DFT results

YCo2BGe (I4mm) by MACE-MPA-0 (machine-learned potential) (remark: without LO-TO splitting) => ω_max(Γ) 447 cm⁻¹
CuSn2GaO4 (C2/m) by GGA-PBEsol (remark: without LO-TO splitting) => ω_max(Γ) 640 cm⁻¹
Co4Pt3 (I4/mmm) by MACE-MPA-0 (machine-learned potential) (remark: without LO-TO splitting) => ω_max(Γ) 228 cm⁻¹
Rb2KAt3 (P-3m1) by GGA-PBEsol (remark: without LO-TO splitting) => ω_max(Γ) 110 cm⁻¹
La3Zn2Al (P4/mmm) by GGA-PBEsol (remark: without LO-TO splitting) => ω_max(Γ) 205 cm⁻¹
Cd2ZnS2Te (P3m1) by PET-OMAD-S+D3(BJ) (machine-learned potential) (remark: without LO-TO splitting) => ω_max(Γ) 313 cm⁻¹
Au3Ag2In (P2/m) by PET-OMAD-S (machine-learned potential) (remark: doubtful; without LO-TO splitting) => ω_max(Γ) 150 cm⁻¹
CsRbTlSb (Imm2) by GGA-PBEsol (remark: without LO-TO splitting) => ω_max(Γ) 115 cm⁻¹
Mg2RhAu (P4/mmm) by MACE-MPA-0 (machine-learned potential) (remark: without LO-TO splitting) => ω_max(Γ) 296 cm⁻¹
CuI2Br (P21/m) by PET-MAD-S 1.6 (machine-learned potential) (remark: without LO-TO splitting) => ω_max(Γ) 162 cm⁻¹
Ba2Pd6AlSb (R-3m) by GGA-PBEsol (remark: without LO-TO splitting) => ω_max(Γ) 407 cm⁻¹
MgLa2Co2 (P4/mbm) by PET-OMat-S (machine-learned potential) (remark: without LO-TO splitting) => ω_max(Γ) 230 cm⁻¹